Calculated properties

[HSE06+rVV10 on r²SCAN+rVV10 geometries] single Ag adatom on free-standing pristine monolayer 1H-MoS2 under 4% biaxial tensile strain (remark: the same calculation in r2SCAN+rVV10 missed its lab check): binding energy at the most stable site, relative to the free atom (positive = bound) = 1.19 eV, energy at the top of the pass-through barrier, relative to the atom far from the sheet = 1.93 eV
[HSE06-D3(BJ)//r²SCAN+rVV10] otherwise H-terminated Si(001)-(2×1), reaction C2H4(g) → C2H4* (addition to dangling bonds; one C atom bonds to each site) at the two atoms of one dimer (bare Si and bare Si), 2.36 nm² supercell (remark: r2SCAN+rVV10 missed its lab check on barriers): activation barrier from the adsorbed state = 0.09 eV, apparent activation energy (TS relative to the separated reactants) = -0.60 eV, backward reaction barrier = 1.87 eV
[r²SCAN-D4//ωB97X-D3(BJ)] gaseous CF3CH2CH3, name: 1,1,1-trifluoropropane: adiabatic IE = 11.13 eV
[r²SCAN+rVV10] one Cr atom on free-standing monolayer 1H-WSe2 with two neighbouring Se vacancies in the upper face, at the transition state for passing through: deformation energy of the sheet = 3.95 eV
[HSE06 ΔSCF on r²SCAN+rVV10 geometries] bare monoclinic HfO2(-111), Br atom (bonded to H, and to Hf of the surface) of intact adsorbed HBr, coverage 0.76 per nm² (remark: not checked against measurements; at best metastable, as a reacted form is lower): Br 3d5/2 XPS chemical shift referenced to the Br atom bonded to H in the free HBr molecule = -0.44 eV
[collision-limit rate theory on PW6B95-D3(BJ)//ωB97X-D3(BJ)] ligand-exchange pathway from In(CH3)3 + Al(C2H5)3 to In(C2H5)(CH3)2 + Al(C2H5)2(CH3) in the gas phase (remark: not checked against measurements; no saddle was found, and the real rate may be far lower): upper bound on log10 k_HPL at 100 °C (k in cm³/molecule/s) = -9.6, upper bound on log10 k_HPL at 200 °C (k in cm³/molecule/s) = -9.6, upper bound on log10 k_HPL at 300 °C (k in cm³/molecule/s) = -9.5, upper bound on log10 k_HPL at 400 °C (k in cm³/molecule/s) = -9.5
[DFT-r2SCAN] amorphous InGaZnO4, O atom (bonded to 1 In, 1 Ga and 1 Zn; 3.05 Å from the defect) at interstitial H (charge -1; as H on metal; nearest metals Ga at 1.8 Å, In at 1.9 Å, Ga at 2.7 Å, Zn at 3.0 Å and In at 3.1 Å) (remark: such values missed their lab check; a learned potential made the glass; usually not the lowest form at this charge): nuclear quadrupole coupling constant C_Q of ¹⁷O = 6.15 MHz, quadrupolar asymmetry parameter ηQ = 0.21
[one-shot HSE06 on r²SCAN+rVV10 orbitals and geometries] a free-standing (001) film of 6 cation layers cut from polar orthorhombic (Pca21) ZrO2, polar axis c, 1×2 cell, with 3 × (F⁻ added on the positive face and O replaced by F on the negative face) per 53 Å² cell (remark: not checked against measurements; includes the effect of the field from its faces' net charge): surface excess energy per unit area, averaged over the top and bottom surfaces and referenced to the crystal and free HF and H2O at 0 K = 0.379 J/m2, formation energy relative to bulk monoclinic P21/c and gas-phase HF and H2O at 0 K = 167.7 meV per cation
[optB88-vdW//r²SCAN+rVV10] methyl-terminated amorphous SiO2 with residual OH (2.8 Si-CH3 and 1.4 OH per nm²), a model of SiOCH, reaction OH* + Hthd → thd* + H2O (Hthd = 2,2,6,6-tetramethyl-3,5-heptanedione (enol)), surface cell area 1.45 nm² (remark: r2SCAN+rVV10 missed its lab check on barriers; a higher saddle may lie on the way; one patch of a glass that a learned potential made; the slab may have a lower form): Ea from the adsorbed state = 1.96 eV, apparent barrier (transition state vs. separated reactants) = 0.61 eV
[rev-vdW-DF2] PF2 adsorbate on the Ni/Si-terminated NiSi(111) facet: Bader net charge Q_ads = -0.64 e, work function change upon adsorption at one adsorbate per 1.16 nm² = 0.05 eV, highest harmonic vibrational frequency of the adsorbate = 778 cm⁻¹
[rev-vdW-DF2] CH2C(CH2)CO adsorbed on Ru(10-11): shortest C-Ru distance (adsorbate C, surface Ru) = 2.10 angstrom, shortest O-Ru distance (adsorbate O, surface Ru) = 2.10 angstrom, maximum C-H bond length within the adsorbate = 1.11 angstrom, max. C-C bond length (adsorbate) = 1.48 angstrom, C-O bond length of the adsorbed species = 1.37 angstrom
[ωB97X-D3(BJ)] gaseous 1,3,5-C6H3F3⁺, doublet, cation of: 1,3,5-trifluorobenzene: least positive Hirshfeld charge at a single F center = 0.02 e, most positive Hirshfeld charge on a single F atom = 0.06 e, algebraically smallest Hirshfeld (stockholder) charge on an individual C atom not attached to H = 0.14 e, max q_Hirshfeld(C not bonded to H) = 0.20 e, Hirshfeld q_min(CH) = 0.10 e, highest net charge on an individual CH group from Hirshfeld population analysis = 0.22 e
[r²SCAN+rVV10] tetragonal HfO2 in P42/nmc with Zr on 75% of cation sites, dopants filling adjacent cation planes in sequence, normal to c of the polar phase, Zr24Hf8O64 periodic cell, no epitaxial constraint, relaxed lattice (remark: this method missed its lab check): mean static k value at fixed strain = 54.1, smallest principal component of the clamped static dielectric tensor = 18.0, middle principal static relative permittivity at fixed strain = 70.6, largest principal static εr at constant strain = 73.6
[PBEsol (partly with r²SCAN force constants) + T-matrix and Boltzmann transport] zinc-blende InAs (space group F-43m), Zn on In's site, charge -1, no free-carrier scattering, 1e20 defects/cm³ (remark: the same calculation in r2SCAN missed its lab check on dopants that give free carriers; the change in the bonds probably reaches beyond the atoms calculated; the host's gap nearly or wholly closes in this functional): phonon thermal conductivity at 300 K with the defect's mass mismatch but unchanged force constants = 18.7 W m-1 K-1
[DFT-HSE06] monoclinic (P21/c) Hf0.75Zr0.25O2 with Al on 12.5% of the cation sites and compensating vacancies on 3.12% of the O sites, stress-free, one quasi-random Hf21Zr7Al4O62 cell (remark: not checked against measurements): calculated energy band gap (counting any defect levels) = 5.6 eV
[HSE06 + transition-state theory with r²SCAN prefactors] H_i defect in amorphous Ga-Zn oxide, cation ratio Ga:Zn = 1:5, 150-atom cell, configuration 1 (remark: a learned potential made the glass; the activation energy is too high, to judge by measurements): Arrhenius activation energy of the defect diffusivity (q = +1, 100–400 °C) = 1.42 eV, log10 of the diffusion prefactor in cm²/s (charge +1, 100 to 400 °C) = -0.6
[DFT-HSE06] rhombohedral TiBaO3, In substituting for Ba (remark: a charge may not be stable; the host's gap is unsure; this method missed its lab check): charge-state transition level (0/+) referenced to the VBM = 2.78 eV, charge-state transition level (0/+) under the CBM = 1.51 eV, charge-state transition level (-/0) referenced to the VBM = 2.87 eV, charge-state transition level (-/0) under the CBM = 1.41 eV
[DFT-r2SCAN] Ta substituting for Ni at the Σ3 (112)[1-10] symmetric tilt grain boundary in CsCl-type NiAl, substituting for Ni 2.4 Å from the boundary plane, one solute atom per 0.80 nm² (remark: not checked against measurements): energy of the segregated solute minus that of the solute on a substitutional site in bulk NiAl = -0.17 eV
[r²SCAN with HSE06 band edges] AlAs, W substituting for Al (remark: spin-orbit coupling matters here, and is left out; less sure for a partly filled d or f shell): charge-state transition level (0/+) referenced to the VBM = 1.48 eV, charge-state transition level (0/+) under the CBM = 0.61 eV
[DFT (LDA)] Be and Sn co-doped wurtzite AlN (4.17% and 4.17% of cation sites, respectively), zero stress, single Al44Be2Sn2N48 SQS, monodomain state (remark: not checked against measurements): elastic stiffness coefficient c11 (Voigt notation) = 385 GPa, elastic stiffness coefficient c12 (Voigt notation) = 140 GPa, elastic stiffness coefficient c13 (Voigt notation) = 111 GPa, elastic stiffness coefficient c33 (Voigt notation) = 363 GPa, elastic stiffness coefficient c44 (Voigt notation) = 112 GPa
[transition-state theory on r²SCAN+rVV10] pristine (100) surface of TiN, bis(tert-butylimido)bis(dimethylamido)molybdenum adsorbed on a full inhibitor layer of bis(dimethylamino)dimethylsilane (bound by SiMe2(NMe2)2 → SiC4H12N* + C2H6N*; 1.1 per nm²), less one molecule per cell,, surface cell area 1.78 nm² (remark: not checked against measurements; with estimated vibrations): Arrhenius desorption activation energy of the intact molecule at 250 °C = 3.61 eV, log10 of the attempt frequency for molecular desorption in s⁻¹ at 250 °C = 24.2, log10[k_des,mol (s⁻¹)] at 150 °C = -18.8, log10[k_des,mol (s⁻¹)] at 250 °C = -10.6, log10[k_des,mol (s⁻¹)] at 350 °C = -5.0
[r²SCAN+rVV10] antipolar orthorhombic (Pbca) Hf0.5Zr0.5O2 with Ga on 12.5% of the cation sites and Nb on 12.5% of the cation sites, stress-free, one quasi-random Hf12Zr12Ga4Nb4O64 cell (remark: not checked against measurements): shortest pseudocubic lattice parameter = 4.959 angstrom, intermediate axis length of the pseudocubic unit cell = 5.028 angstrom, long-axis lattice parameter of the pseudocubic cell = 5.187 angstrom
[r²SCAN with HSE06 band edges] 4H-SiC (space group P63mc, #186), Be substituting for C, lattice site of multiplicity 2 and Wyckoff letter a, bonded to 4 Si, bond lengths averaging 1.89 Å: ZPL energy for hole capture by the -1 charge state = 1.81 eV, dFC (hole capture, initial charge state -1) = 0.37 eV, average phonon energy ⟨ħω⟩ for hole trapping at a defect of charge -1 = 79 meV, HR factor S, lower limit (h⁺ capture, charge state -1) = 4.7, classical NMP hole-capture barrier (initial charge state -1) = 1.38 eV, emission bandwidth at 300 K for hole capture by a center of charge -1 = 0.42 eV
[ωB97M-V/SMD//B3LYP-D4] fourth transition state in the aqueous cleavage of the Si-N bond of Si(NH2)(OH)2-N(SiH3)2 (a cluster model of silicon nitride) by OH⁻, 3 further explicit waters, etchant at 1 mol/L, associative path; at this point: Si-N breaks: Si(central)–N(leaving) Wiberg index = 0.20, IAO-derived charge of the silicon center = 1.82 e, IAO atomic charge on the departing N atom = -1.35 e
[CCSD(T)//ωB97X-D3(BJ)] gas-phase dissociative electron attachment e⁻ + LaCl2(SMe) → LaCl(SMe) + Cl⁻ (remark: not checked against measurements): thermodynamic threshold (T = 0 K) = 1.79 eV
[r²SCAN + T-matrix and Boltzmann transport] wurtzite InN (space group P63mc), vacancy on N's site, charge +3, no free-carrier scattering, 1e20 defects/cm³ (remark: this method missed its lab check on dopants that give free carriers; the defect's scattering is probably a little low; a lower structure may have been missed; this charge state may not be the stable one): mean defect scattering rate of 0.5 THz phonons = 0.097 ns⁻¹, mean defect scattering rate of 1 THz phonons = 1.8 ns⁻¹, mean defect scattering rate of 1.5 THz phonons = 18 ns⁻¹, mean defect scattering rate of 2 THz phonons = 100 ns⁻¹, mean defect scattering rate of 3 THz phonons = 91 ns⁻¹, mean defect scattering rate of 4 THz phonons = 68 ns⁻¹
[DFT-PBEsol] InP (space group F-43m), in uniaxial strain normal to (100), lateral lattice held: Cauchy stress at 1.2% tensile strain = 1.12 GPa, Cauchy stress at 3% tensile strain = 2.74 GPa, Cauchy stress at 6% tensile strain = 5.29 GPa, Cauchy stress at 9% tensile strain = 7.62 GPa, Cauchy stress at 12% tensile strain = 9.73 GPa, Cauchy stress at 15% tensile strain = 11.6 GPa
[RPBE//rev-vdW-DF2] Mo(NH3)F2* decomposition to Mo(NH3)F* + F* over Mo/N-terminated β-Mo2N(001) (remark: this method puts whole depositions too far uphill): ΔrE for separately adsorbed species = 0.57 eV
[transition-state theory on r²SCAN+rVV10] amorphous WO3 with 4.1 × 10¹⁴ OH/cm² (model of W native oxide), acetylacetone (enol) adsorbed, surface cell area 1.46 nm² (remark: not checked against measurements; one patch of a glass that a learned potential made): Arrhenius desorption activation energy of the intact molecule at 250 °C = 0.98 eV, log10 of the attempt frequency for molecular desorption in s⁻¹ at 250 °C = 18.7, log10[k_des,mol (s⁻¹)] at 150 °C = 7.0, log10[k_des,mol (s⁻¹)] at 250 °C = 9.2, log10[k_des,mol (s⁻¹)] at 350 °C = 10.7, log10[k_des,mol (s⁻¹)] at 450 °C = 11.8
[HSE06 on r²SCAN geometries] a-In–Ga–Zn–O with cation ratio In:Ga:Zn = 4:2:3, In atom (bonded to 6 O; 2.71 Å from the defect) at interstitial H (charge -1; as a hydroxyl; nearest metals In at 2.6 Å, In at 2.7 Å, In at 2.8 Å, In at 2.8 Å and Zn at 3.1 Å) (remark: such values missed their lab check, which had only other elements; a learned potential made the glass; it may ionize in a larger cell; metals trap two of the electrons, and in HSE06 such forms are almost never as stable as charge +1; includes a lasting rearrangement of the glass): ¹¹⁵In quadrupole coupling C_Q (eQV_zz/h) = 71 MHz
[r²SCAN with semicore states] amorphous Ga-Zn-O with Ga:Zn = 5:1, O atom (bonded to 4 Ga at 1.89 to 2.12 Å), defect-free quenched configuration #2 (remark: such values missed their lab check; a learned potential made the glass): nuclear quadrupole coupling constant C_Q of ¹⁷O = 2.23 MHz
[HSE06-D3(BJ)//r²SCAN+rVV10] a-Si3N4 slab terminated by NH2 (4.3 nm⁻²) and NH (4.3 nm⁻²), reaction N-H* + Ru(tmm)(CO)3 → N-Ru(CO)3(tmm·H)* (Ru(tmm)(CO)3 = tricarbonyl(trimethylenemethane)ruthenium) at a full inhibitor layer of CF3COOH (bound by CF3COOH + NH2* → C2O2F3* + NH3; 3.4 per nm²), less one molecule per cell,, surface cell area 1.16 nm² (remark: not checked against measurements; its edge-sharing tetrahedra may be unusually reactive; one patch of a glass that a learned potential made; the slab has a lower form): reaction energy from the separated reactants to the adsorbed products = 0.15 eV